crystal & symmetry & method & calculated bandgap energy [eV] \\
\hline
RaPbF4 & Cm & HSE06 & 5.9 \\
Bi2CsSc3Te2 & R-3m & r2SCAN+rVV10 & 0.0 \\
defect chalcopyrite Al2HgS4 & - & HSE06 & 3.2 \\
Ba3In2O9W & P-3m1 & HSE06 & 4.0 \\
Cs2F6LiY & Fm-3m & HSE06 & 9.5 \\
F6O2PbU & R-3 & HSE06 & 3.9 \\
ScSe2Tl & R-3m & HSE06 & 1.0 \\
Cl4ORbTa & P4 & HSE06 & 4.2 \\
Cl2Hg2P & C2/m & r2SCAN+rVV10 & 1.9 \\
ordered InTe0.5Se0.5 & P-6m2 & HSE06 & 0.7 \\
ordered Rb0.5Na0.5MgH3 & Fm-3m & HSE06 & 3.6 \\
rubidium auride & P2_12_12_1 & HSE06 & 0.6 \\